DFT results

low-density a-InGaZnO$_{4}$ (ρ = 5.53 g/cm³), In atom (neighbours O at 2.05, 2.09, 2.15 and 2.40 Å; nearest metal Ga at 2.89 Å; 1.83 Å from the defect) at an O vacancy (charge +1; the missing O was bonded to 1 In and 2 Ga; nearest metals Ga at 1.7 Å, In at 1.8 Å, Ga at 2.5 Å, Zn at 3.4 Å and In at 3.4 Å) by HSE06 on r2SCAN geometries (remark: not checked against measurements; a learned potential made the glass; this method's Ga and In couplings were 30 to 70% too small in two measured radicals; the isotropic part lacks core polarization; this form is never the stable one in HSE06) => isotropic ¹¹⁵In HFCC 1322 MHz, weakest principal hyperfine coupling to the indium-115 nucleus 1254 MHz, ¹¹⁵In hyperfine interaction along the principal axis of second-strongest coupling 1261 MHz, largest-magnitude eigenvalue of the In-115 hyperfine matrix 1452 MHz
amorphous In-Ga-Zn oxide (In:Ga:Zn = 4:2:3), In atom (neighbours O at 2.09, 2.11, 2.16, 2.18 and 2.20 Å; nearest metal In at 3.22 Å; 4.87 Å from the defect) at an O vacancy (charge +1; the missing O was bonded to 3 In; nearest metals In at 1.9 Å, In at 2.2 Å, In at 2.3 Å, Ga at 3.0 Å and Zn at 3.1 Å) by LAK on r2SCAN geometries (remark: not checked against measurements; a learned potential made the glass; it may ionize in a larger cell; the isotropic part lacks core polarization; this form is never the stable one in HSE06) => isotropic ¹¹⁵In HFCC 109 MHz, weakest principal hyperfine coupling to the indium-115 nucleus 104 MHz, ¹¹⁵In hyperfine interaction along the principal axis of second-strongest coupling 105 MHz, largest-magnitude eigenvalue of the In-115 hyperfine matrix 116 MHz
amorphous In-Zn oxide (In:Zn = 1:2), In atom (neighbours O at 2.05, 2.12, 2.17 and 2.20 Å; nearest metal Zn at 2.93 Å; 2.05 Å from the defect) at an O vacancy (charge +1; the missing O was bonded to 1 In and 2 Zn; nearest metals Zn at 1.9 Å, Zn at 1.9 Å, In at 2.1 Å, Zn at 3.3 Å and Zn at 3.4 Å) by r²SCAN (remark: not checked against measurements; a learned potential made the glass; this method's Ga and In couplings were 30 to 70% too small in two measured radicals; the isotropic part lacks core polarization; this form is never the stable one in HSE06) => isotropic ¹¹⁵In HFCC 643 MHz, weakest principal hyperfine coupling to the indium-115 nucleus 608 MHz, ¹¹⁵In hyperfine interaction along the principal axis of second-strongest coupling 616 MHz, largest-magnitude eigenvalue of the In-115 hyperfine matrix 705 MHz
non-crystalline In–Ga–Zn oxide with [In]:[Ga]:[Zn] = 1:2:1, In atom (neighbours O at 2.08, 2.20, 2.23 and 2.31 Å; nearest metal Ga at 2.91 Å; 1.47 Å from the defect) with the most spin in its sphere at an O vacancy holding one H (charge 0; as H on metal; the missing O was bonded to 1 In and 2 Ga; nearest metals In at 1.5 Å, Ga at 1.8 Å, Zn at 2.3 Å, Ga at 2.8 Å and Zn at 3.7 Å) by LAK on r2SCAN geometries (remark: not checked against measurements; a learned potential made the glass; the isotropic part lacks core polarization; this form is never the stable one in HSE06) => isotropic ¹¹⁵In HFCC 3018 MHz, weakest principal hyperfine coupling to the indium-115 nucleus 2929 MHz, ¹¹⁵In hyperfine interaction along the principal axis of second-strongest coupling 2939 MHz, largest-magnitude eigenvalue of the In-115 hyperfine matrix 3185 MHz
non-crystalline In–Ga–Zn oxide with [In]:[Ga]:[Zn] = 5:1:6, In atom (neighbours O at 2.08, 2.11, 2.12, 2.23 and 2.23 Å; nearest metal Zn at 2.92 Å; 4.81 Å from the defect) at an O vacancy (charge +1; the missing O was bonded to 2 In, 1 Ga and 1 Zn; nearest metals Ga at 1.8 Å, In at 2.0 Å, Zn at 2.4 Å, In at 2.7 Å and In at 3.6 Å) by LAK on r2SCAN geometries (remark: not checked against measurements; a learned potential made the glass; the isotropic part lacks core polarization; this form is never the stable one in HSE06) => isotropic ¹¹⁵In HFCC 58.5 MHz, weakest principal hyperfine coupling to the indium-115 nucleus 54.9 MHz, ¹¹⁵In hyperfine interaction along the principal axis of second-strongest coupling 55.1 MHz, largest-magnitude eigenvalue of the In-115 hyperfine matrix 65.4 MHz
amorphous oxide of In and Ga in the atomic ratio 1:1, In atom (neighbours O at 2.07, 2.08, 2.13, 2.17 and 2.31 Å; nearest metal Ga at 3.01 Å; 2.65 Å from the defect) at interstitial H (charge 0; as a hydroxyl; nearest metals Ga at 2.4 Å, Ga at 2.6 Å, In at 2.7 Å, In at 2.8 Å and Ga at 2.8 Å) by HSE06 on r2SCAN geometries (remark: not checked against measurements; a learned potential made the glass; this method's Ga and In couplings were 30 to 70% too small in two measured radicals; the isotropic part lacks core polarization; this form is never the stable one in HSE06) => isotropic ¹¹⁵In HFCC 417 MHz, weakest principal hyperfine coupling to the indium-115 nucleus 389 MHz, ¹¹⁵In hyperfine interaction along the principal axis of second-strongest coupling 393 MHz, largest-magnitude eigenvalue of the In-115 hyperfine matrix 471 MHz
amorphous oxide of In and Ga in the atomic ratio 1:2, In atom (neighbours O at 2.07, 2.10, 2.16, 2.21, 2.41 and 2.47 Å; nearest metal Ga at 2.88 Å; 4.02 Å from the defect) at an O vacancy (charge +1; the missing O was bonded to 1 In and 2 Ga; nearest metals Ga at 1.7 Å, In at 2.1 Å, Ga at 2.5 Å, In at 3.1 Å and Ga at 3.6 Å) by r²SCAN (remark: not checked against measurements; a learned potential made the glass; this method's Ga and In couplings were 30 to 70% too small in two measured radicals; the isotropic part lacks core polarization; this form is never the stable one in HSE06) => isotropic ¹¹⁵In HFCC 122 MHz, weakest principal hyperfine coupling to the indium-115 nucleus 120 MHz, ¹¹⁵In hyperfine interaction along the principal axis of second-strongest coupling 120 MHz, largest-magnitude eigenvalue of the In-115 hyperfine matrix 125 MHz
non-crystalline In–Ga–Zn oxide with [In]:[Ga]:[Zn] = 1:1:2, In atom (neighbours O at 2.04, 2.10, 2.11 and 2.19 Å; H at 1.85 Å; nearest metal Zn at 2.91 Å; 1.85 Å from the defect) at interstitial H (charge 0; as H on metal; nearest metals Zn at 1.7 Å, In at 1.8 Å, Zn at 2.7 Å, Ga at 3.3 Å and In at 3.4 Å) by r²SCAN (remark: a learned potential made the glass; the structure isn't a minimum in HSE06; this method's Ga and In couplings were 30 to 70% too small in two measured radicals; the isotropic part lacks core polarization; this form is never the stable one in HSE06) => isotropic ¹¹⁵In HFCC -167 MHz, weakest principal hyperfine coupling to the indium-115 nucleus -138 MHz, ¹¹⁵In hyperfine interaction along the principal axis of second-strongest coupling -177 MHz, largest-magnitude eigenvalue of the In-115 hyperfine matrix -187 MHz
non-crystalline In–Ga–Zn oxide with [In]:[Ga]:[Zn] = 2:1:2, In atom (neighbours O at 2.08, 2.12, 2.16, 2.16 and 2.22 Å; nearest metal Zn at 3.03 Å; 3.17 Å from the defect) at interstitial H (charge 0; as H on metal; nearest metals Zn at 1.7 Å, In at 2.0 Å, Zn at 3.1 Å, In at 3.2 Å and Ga at 3.3 Å) by HSE06 on r2SCAN geometries (remark: a learned potential made the glass; the structure isn't a minimum in HSE06; this method's Ga and In couplings were 30 to 70% too small in two measured radicals; the isotropic part lacks core polarization; this form is never the stable one in HSE06) => isotropic ¹¹⁵In HFCC -54.9 MHz, weakest principal hyperfine coupling to the indium-115 nucleus -53.4 MHz, ¹¹⁵In hyperfine interaction along the principal axis of second-strongest coupling -54.3 MHz, largest-magnitude eigenvalue of the In-115 hyperfine matrix -57.0 MHz
non-crystalline In$_{2}$O$_{3}$, In atom (neighbours O at 2.08, 2.12, 2.14, 2.20, 2.30 and 2.35 Å; nearest metal In at 3.04 Å; 4.64 Å from the defect) at an O vacancy (charge +1; the missing O was bonded to 3 In; nearest metals In at 2.0 Å, In at 2.1 Å, In at 2.5 Å, In at 3.4 Å and In at 3.7 Å) by HSE06 on r2SCAN geometries (remark: not checked against measurements; a learned potential made the glass; this method's Ga and In couplings were 30 to 70% too small in two measured radicals; the isotropic part lacks core polarization; this form is never the stable one in HSE06) => isotropic ¹¹⁵In HFCC 29.8 MHz, weakest principal hyperfine coupling to the indium-115 nucleus 29.3 MHz, ¹¹⁵In hyperfine interaction along the principal axis of second-strongest coupling 29.6 MHz, largest-magnitude eigenvalue of the In-115 hyperfine matrix 30.6 MHz
non-crystalline In–Ga–Zn oxide with [In]:[Ga]:[Zn] = 3:1:1, In atom (neighbours O at 2.07, 2.11, 2.13, 2.16 and 2.22 Å; nearest metal In at 3.25 Å; 3.79 Å from the defect) at an O vacancy (charge +1; the missing O was bonded to 1 In and 3 Zn; nearest metals In at 2.1 Å, Zn at 2.2 Å, Zn at 2.5 Å, Zn at 2.7 Å and Zn at 3.3 Å) by HSE06 on r2SCAN geometries (remark: not checked against measurements; a learned potential made the glass; it may ionize in a larger cell; this method's Ga and In couplings were 30 to 70% too small in two measured radicals; the isotropic part lacks core polarization; this form is never the stable one in HSE06) => isotropic ¹¹⁵In HFCC 170 MHz, weakest principal hyperfine coupling to the indium-115 nucleus 167 MHz, ¹¹⁵In hyperfine interaction along the principal axis of second-strongest coupling 168 MHz, largest-magnitude eigenvalue of the In-115 hyperfine matrix 174 MHz
non-crystalline In–Ga–Zn oxide with [In]:[Ga]:[Zn] = 1:3:2, In atom (neighbours O at 2.00, 2.13, 2.17, 2.19 and 2.21 Å; nearest metal Ga at 3.05 Å; 5.24 Å from the defect) at an O vacancy holding one H (charge 0; as H on metal; the missing O was bonded to 1 In and 2 Ga; nearest metals Ga at 1.6 Å, Ga at 1.9 Å, In at 2.5 Å, Zn at 3.3 Å and In at 3.5 Å) by LAK on r2SCAN geometries (remark: not checked against measurements; a learned potential made the glass; it may ionize in a larger cell; the isotropic part lacks core polarization; this form is never the stable one in HSE06) => isotropic ¹¹⁵In HFCC 62.0 MHz, weakest principal hyperfine coupling to the indium-115 nucleus 60.5 MHz, ¹¹⁵In hyperfine interaction along the principal axis of second-strongest coupling 60.8 MHz, largest-magnitude eigenvalue of the In-115 hyperfine matrix 64.6 MHz
amorphous In-Ga-Zn oxide (In:Ga:Zn = 5:1:3), In atom (neighbours O at 2.08, 2.15, 2.16, 2.18 and 2.19 Å; nearest metal Zn at 3.16 Å; 5.02 Å from the defect) at an O vacancy (charge +1; the missing O was bonded to 2 In, 1 Ga and 1 Zn; nearest metals In at 2.1 Å, Zn at 2.3 Å, In at 2.6 Å, In at 3.2 Å and Ga at 3.2 Å) by HSE06 on r2SCAN geometries (remark: not checked against measurements; a learned potential made the glass; it may ionize in a larger cell; this method's Ga and In couplings were 30 to 70% too small in two measured radicals; the isotropic part lacks core polarization; this form is never the stable one in HSE06) => isotropic ¹¹⁵In HFCC 150 MHz, weakest principal hyperfine coupling to the indium-115 nucleus 149 MHz, ¹¹⁵In hyperfine interaction along the principal axis of second-strongest coupling 150 MHz, largest-magnitude eigenvalue of the In-115 hyperfine matrix 151 MHz
amorphous In-Ga-Zn oxide (In:Ga:Zn = 2:1:1), In atom (neighbours O at 2.14, 2.15, 2.17, 2.17 and 2.41 Å; nearest metal Ga at 3.15 Å; 2.27 Å from the defect) at an O vacancy (charge +1; the missing O was bonded to 3 In and 1 Zn; nearest metals In at 2.1 Å, Zn at 2.2 Å, In at 2.3 Å, In at 2.5 Å and Ga at 3.3 Å) by LAK on r2SCAN geometries (remark: not checked against measurements; a learned potential made the glass; it may ionize in a larger cell; the isotropic part lacks core polarization; this form is never the stable one in HSE06) => isotropic ¹¹⁵In HFCC 1193 MHz, weakest principal hyperfine coupling to the indium-115 nucleus 1166 MHz, ¹¹⁵In hyperfine interaction along the principal axis of second-strongest coupling 1168 MHz, largest-magnitude eigenvalue of the In-115 hyperfine matrix 1245 MHz
amorphous oxide of In and Zn in the atomic ratio 1:1, In atom (neighbours O at 2.10, 2.15, 2.15, 2.16, 2.28 and 2.31 Å; nearest metal Zn at 2.99 Å; 3.07 Å from the defect) at interstitial H (charge 0; as H on metal; nearest metals Zn at 1.7 Å, Zn at 1.8 Å, In at 3.0 Å, In at 3.1 Å and Zn at 3.2 Å) by LAK on r2SCAN geometries (remark: a learned potential made the glass; the structure isn't a minimum in HSE06; the isotropic part lacks core polarization; this form is never the stable one in HSE06) => isotropic ¹¹⁵In HFCC -51.0 MHz, weakest principal hyperfine coupling to the indium-115 nucleus -49.5 MHz, ¹¹⁵In hyperfine interaction along the principal axis of second-strongest coupling -51.2 MHz, largest-magnitude eigenvalue of the In-115 hyperfine matrix -52.3 MHz
amorphous oxide of In and Zn in the atomic ratio 5:1, In atom (neighbours O at 2.05, 2.14, 2.20, 2.26 and 2.32 Å; nearest metal In at 3.29 Å; 3.48 Å from the defect) at an O vacancy (charge +1; the missing O was bonded to 3 In; nearest metals In at 2.3 Å, In at 2.4 Å, In at 2.8 Å, In at 3.0 Å and In at 3.2 Å) by r²SCAN (remark: not checked against measurements; a learned potential made the glass; it may ionize in a larger cell; this method's Ga and In couplings were 30 to 70% too small in two measured radicals; the isotropic part lacks core polarization; this form is never the stable one in HSE06) => isotropic ¹¹⁵In HFCC 169 MHz, weakest principal hyperfine coupling to the indium-115 nucleus 168 MHz, ¹¹⁵In hyperfine interaction along the principal axis of second-strongest coupling 168 MHz, largest-magnitude eigenvalue of the In-115 hyperfine matrix 171 MHz
non-crystalline In–Ga–Zn oxide with [In]:[Ga]:[Zn] = 2:3:1, In atom (neighbours O at 2.09, 2.16, 2.23, 2.25, 2.26 and 2.28 Å; nearest metal Ga at 3.09 Å; 4.36 Å from the defect) at an O vacancy (charge +1; the missing O was bonded to 1 In and 2 Ga; nearest metals Ga at 1.9 Å, In at 2.6 Å, Ga at 2.8 Å, In at 3.2 Å and Ga at 3.5 Å) by HSE06 on r2SCAN geometries (remark: not checked against measurements; a learned potential made the glass; it may ionize in a larger cell; this method's Ga and In couplings were 30 to 70% too small in two measured radicals; the isotropic part lacks core polarization; this form is never the stable one in HSE06) => isotropic ¹¹⁵In HFCC 168 MHz, weakest principal hyperfine coupling to the indium-115 nucleus 167 MHz, ¹¹⁵In hyperfine interaction along the principal axis of second-strongest coupling 167 MHz, largest-magnitude eigenvalue of the In-115 hyperfine matrix 169 MHz
amorphous In-Ga-Zn oxide (In:Ga:Zn = 1:4:1), In atom (neighbours O at 2.05, 2.11, 2.15, 2.19 and 2.20 Å; nearest metal Ga at 2.81 Å; 2.18 Å from the defect) at an O vacancy (charge +1; the missing O was bonded to 1 In and 2 Ga; nearest metals Ga at 1.7 Å, In at 2.2 Å, Ga at 2.7 Å, In at 3.4 Å and Ga at 3.4 Å) by r²SCAN (remark: not checked against measurements; a learned potential made the glass; this method's Ga and In couplings were 30 to 70% too small in two measured radicals; the isotropic part lacks core polarization; this form is never the stable one in HSE06) => isotropic ¹¹⁵In HFCC 626 MHz, weakest principal hyperfine coupling to the indium-115 nucleus 601 MHz, ¹¹⁵In hyperfine interaction along the principal axis of second-strongest coupling 606 MHz, largest-magnitude eigenvalue of the In-115 hyperfine matrix 673 MHz
non-crystalline In–Ga–Zn oxide with [In]:[Ga]:[Zn] = 3:2:1, In atom (neighbours O at 2.05, 2.06, 2.07 and 2.08 Å; nearest metal Ga at 3.31 Å; 4.29 Å from the defect) at an O vacancy (charge +1; the missing O was bonded to 3 In; nearest metals In at 2.1 Å, In at 2.4 Å, In at 3.2 Å, In at 3.3 Å and Ga at 3.5 Å) by LAK on r2SCAN geometries (remark: not checked against measurements; a learned potential made the glass; it may ionize in a larger cell; the isotropic part lacks core polarization; this form is never the stable one in HSE06) => isotropic ¹¹⁵In HFCC 278 MHz, weakest principal hyperfine coupling to the indium-115 nucleus 275 MHz, ¹¹⁵In hyperfine interaction along the principal axis of second-strongest coupling 276 MHz, largest-magnitude eigenvalue of the In-115 hyperfine matrix 283 MHz
amorphous oxide of In and Zn in the atomic ratio 1:3, In atom (neighbours O at 2.09, 2.12, 2.14, 2.19 and 2.23 Å; nearest metal Zn at 2.98 Å; 2.37 Å from the defect) at an O vacancy holding one H (charge 0; as H on metal; the missing O was bonded to 2 In and 2 Zn; nearest metals Zn at 2.0 Å, In at 2.1 Å, In at 2.4 Å, Zn at 3.0 Å and Zn at 3.1 Å) by HSE06 on r2SCAN geometries (remark: not checked against measurements; a learned potential made the glass; this method's Ga and In couplings were 30 to 70% too small in two measured radicals; the isotropic part lacks core polarization; this form is never the stable one in HSE06) => isotropic ¹¹⁵In HFCC -20.2 MHz, weakest principal hyperfine coupling to the indium-115 nucleus -19.6 MHz, ¹¹⁵In hyperfine interaction along the principal axis of second-strongest coupling -20.1 MHz, largest-magnitude eigenvalue of the In-115 hyperfine matrix -21.0 MHz